mitrofanovite Pt3Te4 (space group R-3m) was studied in r2SCAN+rVV10, where its crystal density equals 10.97 g/cm³, its energy relative to the most stable decomposition products equals -6 meV/atom, its E_coh equals 4.46 eV/atom and its DOS at EF equals 0.29 per eV per atom.

Within r2SCAN+rVV10, potassium niobium selenide (KNbSe2) (space group P-6m2) is found to have a computed energy band gap of 0.81 eV.

bismuth magnesium oxide (Bi2Mg8O11) (space group P-1) was studied in r2SCAN+U, where its crystal density equals 5.58 g/cm³ and its energy relative to the most stable decomposition products equals 37 meV/atom.

Within DFT (r2SCAN), Ba2Gd2Co6B6Br (space group I4/mmm) is found to have a crystal density of 7.13 g/cm³, an energy relative to the most stable decomposition products of 27 meV/atom, an E_coh of 5.21 eV/atom and a DOS at EF of 0.40 per eV per atom.

Within DFT (r2SCAN), the (010) surface of Mg3Hf5O13 (space group P1) is found to have a specific surface energy of 1.50 J/m².

palladium zinc silicide (Pd2ZnSi) (space group P2_1/m) was studied in DFT (r2SCAN), where its E_form equals -0.46 eV/atom.

Within r2SCAN+rVV10, Y6Zr3N8F2 (space group R-3m) is found to have a crystal density of 6.13 g/cm³, an energy relative to the most stable decomposition products of 39 meV/atom, an E_coh of 6.76 eV/atom and a DOS at EF of 0.21 per eV per atom.

The Li_Zn defect in CuMg4Zn12Be2AlTe20 (space group I-4) was studied in the study of a defect (r2SCAN, against HSE06's band edges, with one trapped carrier's self-interaction removed), where its ΔHf of the defect at EF = E_VBM + Eg/2 in its most favorable growth limit equals -0.16 eV.

When ThP2O7 (α, cubic, Pa-3) is measured, the density is 4.06 g/cm³ (powder). Within DFT (r2SCAN), ThP2O7 (space group P2_12_12_1) is found to have a crystal density of 3.87 g/cm³ and an E_coh of 6.23 eV/atom.

yttrium aluminum oxide (YAlO3) (space group P6_3cm) was studied in a search for surface states (r2SCAN), where its computed energy range of the band gap covered by surface states equals 0.74 eV, its computed energy by which filled surface states extend into the bandgap equals 0.38 eV and its computed extent of unoccupied surface states into the band gap equals 0.35 eV.

K2Pb(OH)6 (space group R-3) was studied in r2SCAN+rVV10, where its modulus of elasticity in shear equals 18 GPa and its modulus of elasticity equals 47 GPa.

Within DFT (r2SCAN), ytterbium iron germanide (YbFe2Ge2) (space group I4/mmm) is found to have a crystal density of 8.52 g/cm³, an energy relative to the most stable decomposition products of 4 meV/atom and a DOS at EF of 0.95 per eV per atom.

Within DFT (r2SCAN), Sc4Mg23 intermetallic (space group F-43m) is found to have a volume per atom of 23.2 Å^3/atom.

the InSCl (11-26) surface (space group R3m) was studied in r2SCAN+rVV10, where its specific surface energy equals 0.44 J/m².

Within DFT (r2SCAN), the (10-14) surface of ScNi3 (space group R-3m) is found to have a specific surface energy of 2.21 J/m².

mercury tin fluoride (HgSnF6) (space group R-3) was studied in r2SCAN+rVV10, where its net magnetic moment μ equals 0.00 μB per atom.

The (001) surface plane of SrZn11 intermetallic (space group I4_1/amd) was studied in DFT (r2SCAN), where its specific surface energy equals 1.10 J/m².

Ba2MgTeO6 (space group R-3m) was studied in hybrid DFT (HSE06), where its computed energy band gap equals 4.89 eV.

Within DFT (r2SCAN), the (10-12) surface plane of Fe2Co3Ga intermetallic (space group P-3m1) is found to have a work function φ of 4.79 eV.

cesium copper hafnium selenide (CsCuHfSe3) (space group Cmcm) was studied in the study of doping limits (r2SCAN, against HSE06's band edges), where its E_CBM − E_pin for n-type doping equals 0.33 eV.

Within r2SCAN+rVV10, Sc5Te4Se4 (space group P2/m) is found to have a modulus of elasticity in shear of 12 GPa and a modulus of elasticity of 31 GPa.

Within r2SCAN+rVV10, Ge12Si11 (space group Pm-3n) is found to have a net magnetic moment μ of 0.00 μB per atom.

In the lab, Ag2GeO3 (phase not stated) shows a band gap of 1.8 eV. Ag2GeO3 (space group Cmc2_1) was studied in hybrid DFT (HSE06), where its computed energy band gap equals 1.50 eV.

Within hybrid DFT (HSE06), Cs2CrO4 (space group Pnma) is found to have a computed energy band gap of 4.66 eV.